First-principles data

DD-r2SCAN gives interstitial O in HfZrO4 (Pc) (net spin 1 μB at charge -1 and 0 μB at charge -2) (remark: one charge is never the lowest (negative U); such values missed their lab check) a relaxation energy in charge state -1, from the equilibrium geometry of charge state -2 of 1.52 eV, a Huang–Rhys factor in charge state -1, starting from the geometry of charge state -2 of 43, an effective phonon energy at charge -1, -1/-2 configuration coordinate of 31 meV, a relaxation energy in charge state -2, from the equilibrium geometry of charge state -1 of 1.89 eV, a Huang–Rhys factor in charge state -2, starting from the geometry of charge state -1 of 48 and an effective phonon energy at charge -2, -1/-2 configuration coordinate of 36 meV. r2SCAN with half a core hole gives an O atom (of a hydroxyl; neighbours Ga at 2.00 Å (which has 4 O), In at 2.28 Å (5 O), Zn at 2.37 Å (5 O); H at 0.974 Å; 0.97 Å from the defect) at interstitial H (charge +1; as a hydroxyl; nearest metals Ga at 2.4 Å, Zn at 2.8 Å, In at 2.8 Å, In at 3.4 Å and In at 3.5 Å) in amorphous In-Ga-Zn-O (In:Ga:Zn = 2:3:1) (1 eV broadening, energy scale calibrated to ZnO's measured peak) (remark: such values missed their lab check; a learned potential made the glass) a photon energy at which the O K-edge absorption cross section first reaches 0.25 Mb of 533.70 eV, an E_centroid (O K-edge XAS, 528–548 eV) of 539.73 eV and a photon energy at the only peak of the oxygen K-edge X-ray absorption spectrum of 538.5 eV. harmonic transition-state theory on optB88-vdW//rev-vdW-DF2 gives the reaction Mo((CH3)3CN)2(N(CH3)2)2* → Mo(CH3C(CH2)(CH3)N)((CH3)3CN)(N(CH3)2)2* + H* on Mo(321) precovered with 3.0 N(CH3)2 per nm² (1.67 nm² cell) (remark: the same calculation in rev-vdW-DF2 missed its lab check on clean surfaces' barriers; the program warned about an electronic state; an adsorbed state may be short-lived; may be too fast, as any rise to the separated fragments isn't counted) a log10 of the forward rate constant in s⁻¹ at 200 °C of -0.6, a log10 of the forward rate constant in s⁻¹ at 300 °C of 0.5 and a log10 of the forward rate constant in s⁻¹ at 400 °C of 1.2. transition-state theory with Eckart tunneling on ωB97M-V//ωB97X-D3(BJ) predicts that the gas-phase protolysis PtF6 + (CH3)3CNH2 → Pt((CH3)3CNH)F5 + HF (remark: this method missed its lab check on rates; in ωB97M-V at 300 °C it's limited by collisions, so only an upper bound; overstated, as the saddle lies below the reactants; strong spin-orbit coupling is left out) has a log₁₀[k∞(100 °C)/(cm³ molec⁻¹ s⁻¹)] of -9.5, a log₁₀[k∞(200 °C)/(cm³ molec⁻¹ s⁻¹)] of -9.5, a log₁₀[k∞(300 °C)/(cm³ molec⁻¹ s⁻¹)] of -9.4 and a log₁₀[k∞(400 °C)/(cm³ molec⁻¹ s⁻¹)] of -9.4. GGA-PBEsol predicts that a single GeTe sheet adopting the SnS crystal structure (relaxed from a polar start) (remark: not checked against measurements) has a vacuum-aligned VBM (upper-side vacuum) of -4.101 eV and a conduction band edge with respect to the vacuum level above the slab of -3.467 eV. r²SCAN predicts that the F–N complex (F_O–N_O) in hexagonal La₂O₃ (P3̄m1) (charge -2, on the O site with 6 La at 2.73 Å and the O site with 4 La at 2.37 to 2.45 Å) (remark: such values missed their lab check, which had only other elements) has an initial-state La 3d core-level shift ΔEB with respect to the perfect crystal for the atom at 3.9 Å from the defect centre of -0.15 eV, an initial-state La 3d core-level shift ΔEB with respect to the perfect crystal for the atom at 4.0 Å from the defect centre of -0.11 eV, an initial-state La 3d core-level shift ΔEB with respect to the perfect crystal for the atom at 4.7 Å from the defect centre of -0.35 eV, an initial-state La 3d core-level shift ΔEB with respect to the perfect crystal for the atom at 5.3 Å from the defect centre of -0.31 eV, an initial-state La 3d core-level shift ΔEB with respect to the perfect crystal for the atom at 5.5 Å from the defect centre of -0.31 eV and an initial-state La 3d core-level shift ΔEB with respect to the perfect crystal for the atom at 6.2 Å from the defect centre of -0.41 eV. transition-state theory on r2SCAN+rVV10 predicts that an isolated gold adatom on the (110) surface of copper subjected to 1.5% tensile biaxial strain (remark: not checked against measurements; the prefactor is assumed, and may be tenfold off) has a single-path rate of place exchange between adatom and surface atom at 25 °C of 300000 s⁻¹, a single-path rate of place exchange between adatom and surface atom at 100 °C of 6.7e+06 s⁻¹, a single-path rate of place exchange between adatom and surface atom at 250 °C of 2.3e+08 s⁻¹ and a single-path rate of place exchange between adatom and surface atom at 400 °C of 1.6e+09 s⁻¹. HSE predicts that the Hf–O complex (Hf_Al–Oᵢ) in alpha-Al₂O₃ (R3̄c) (in its lowest form at each charge) (remark: not checked against measurements) has a lowest principal value of the force dipole tensor at defect charge q = +1, Fermi level at the top of the valence band (positive when it dilates the crystal) of 18.6 eV, a P2 (principal elastic dipole components ordered P1 ≤ P2 ≤ P3, positive = expansive), q = +1, EF = E_VBM of 28.5 eV and a highest principal component of the elastic dipole tensor, P_max (charge state +1, Fermi level at the valence band maximum, positive for expansion of the host) of 45.9 eV. HSE06 on r2SCAN geometries gives Au interstitial at the 30° Shockley partial dislocation in Si (Fd3̄m) (Burgers vector 1/6⟨112⟩, line along ⟨110⟩, glide plane (111), core structure: glide set, with its core atoms paired along the line, one defect per 15.4 Å of line) (remark: the same calculation in r2SCAN missed its lab check) a dislocation binding energy for a Fermi level 0.16 eV above the valence band maximum, positive if attractive of 1.44 eV and a dislocation binding energy for a Fermi level 1.11 eV above the valence band maximum, positive if attractive of 1.88 eV. HISS gives a-In-Si-Zn-O (In:Si:Zn = 3:1:2) containing an H_i defect (145-atom sample no. 2) (remark: a learned potential made the glass; not checked against measurements) a level depth EC − ε(+1/-1) with each charge at its own most stable site (charge -1 limited to the hydride form) of -0.36 eV and an EC − ε(+1/-1) with each charge state at its lowest-energy site of -0.23 eV. PW6B95-D3(BJ)//ωB97X-D3(BJ) predicts that the gas-phase protolysis Pt(CH3)(cod)I + HI → Pt(cod)I2 + CH4 (cod: 1,5-cyclooctadiene) (remark: the same calculation in ωB97M-V missed its lab check on activation energies) has an enthalpy of activation at 298 K (singlet pathway, from separated reactants) of 49.6 kJ/mol. HSE gives the Ge–H complex (Ge_Si–Hᵢ) in beta-Si₃N₄ (net spin 0 μB at charge +1 and 1 μB at charge 0) (remark: it has rearranged away from the named sites; one charge is never the lowest (negative U)) a charge-state transition level (+/0) referenced to the VBM of 3.70 eV and a charge-state transition level (+/0) under the CBM of 2.07 eV. r2SCAN+rVV10 predicts that the band of the torsion of OH bonded to Si (one mode per cell) at the reacting site before the step O-H* + SiMe3(OEt) → O-SiMe2(OEt)* + CH4 on amorphous SiO2 with 4.1 OH per nm² (1.5 nm² cell) (remark: not checked against measurements; one small patch, and a learned potential made the glass; less sure, as it couples to atoms that were held) has a per-cell infrared absorption intensity for light polarized normal to the surface of 22 km/mol. HSE predicts that the Li–S complex (Li_Ga–S_N) in wurtzite GaN (P6₃mc) (charge +1, spin 1, about Cs symmetry, nucleus: Ga with 4 N at 1.94 to 1.95 Å, 3.53 Å from the atom with the most spin, mean of 2 alike) (remark: the sign means little, as η is near 1) has a ⁶⁹Ga quadrupole coupling constant of 2.04 MHz and an EFG asymmetry parameter η of 0.98. PBEsol on r2SCAN+rVV10 geometries gives a NiAl(110)/Pca2_1-ZrO₂(001)/NiAl(110) heterostructure under short-circuit boundary conditions (8 cation planes thick, CsCl-type NiAl strained to fit the film, abrupt single-domain model, polarization counted from cubic fluorite) (remark: the same calculation in r2SCAN+rVV10 missed its lab check; the electrode is strained by up to 7.8%; an electrode reconstructed; includes any change in the interface's bonding) a change in the interfacial barrier EC − EF on ferroelectric switching (P away from minus toward the electrode) of 0.20 eV. HSE06 on r2SCAN geometries predicts that an O atom (bonded to 1 In, 1 Ga and 2 Zn at 1.92 to 2.15 Å) in amorphous In-Ga-Zn oxide (In:Ga:Zn = 5:1:6) (defect-free, quenched sample 6) (remark: such values missed their lab check; a learned potential made the glass) has a C_Q (e²qQ/h) of ¹⁷O of -2.30 MHz.